First-principles data

| crystal | system | method | R(Si-Si) in the transition-state geometry, new bond [Å] | transition-state interatomic distance of the H–Si bond made in the reaction [Å] | TS bond length of the Si–H bond that is cleaved [Å] | lower bound on the magnitude of the imaginary frequency at the transition state [cm⁻¹] |
|---|---|---|---|---|---|---|
| bare Si(001)-2×1 surface | reaction Si3H8(g) → SiH(SiH3)2* + H* (dissociative adsorption) at neighbouring atoms of two dimers in one row (bare Si and bare Si), 2.36 nm² surface cell | r2SCAN+rVV10 | 2.96 | 1.71 | 1.72 | 91 |